DFT results

| crystal | case | functional | remark | mean E_ads per O from H₂O(g) with release of H₂(g), negative for exothermic adsorption [eV] |
|---|---|---|---|---|
| layer of atomic O on the N-terminated ε-TaN(10-11) surface | 9.5 O/nm² | rev-vdW-DF2 | this method missed its lab check on pure metals; the layer reconstructs the surface, and other reconstructions may be lower; metastable, as a structure with a displaced host atom lies lower | -1.33 |